Calculated properties

| crystal | system | theory | remark | barrier height ΔE‡ above the adsorbed pre-reaction complex [eV] |
|---|---|---|---|---|
| low quartz SiO2(10-10) with 7.6 vicinal silanols per square nanometre | etch step (*O)SiF3 + HF(g) + NH3(g) → *OH + NH3(g) + SiF4(g) (HF breaking the last Si-O back bond, with NH3 as the proton's relay; once the site has reacted with 2 HF), 1.31 nm² cell | HSE06-D3(BJ)//r2SCAN+rVV10 with a CCSD(T) cluster correction | r2SCAN+rVV10 missed its lab check on barriers; a higher saddle may lie on the way; a proton is already shared or passed in the adsorbed state | 1.48 |